Simulation summary

orthorhombic AlGe₂Se₆ (C222, No. 21) | r²SCAN+rVV10 | heat of formation -0.41 eV per atom